Q: What does r²SCAN give for Be2PN3 in No. 36?
A: The electronic permittivity by r2SCAN is 4.34.

Task: estimate the revTPSS result for YZrN2 in No. 166.
Answer: formation energy -1.88 eV/atom

Q: What does r²SCAN+rVV10 give for CaY2Te3 in No. 164?
A: The volume is 29.8 Å³/atom.

Task: estimate the r²SCAN result for CaNiC in No. 131.
Answer: largest atomic moment 0.46 μB, magnetisation 0.00 T and lead of parallel spins over the best other order -12.6 meV per magnetic atom

Task: estimate the r²SCAN result for Sc2TiIr5B2 in No. 127.
Answer: calculated band gap 0.00 eV

Task: estimate the r²SCAN result for TlPdSe in No. 62.
Answer: volume 27.3 Å³/atom

Q: What does r²SCAN give for CuGaTeS in Cc?
A: The formation energy is -0.49 eV/atom.

Task: estimate the r²SCAN result for the (101) surface of CaHo2ZrN4 in No. 42.
Answer: surface energy 1.11 J/m2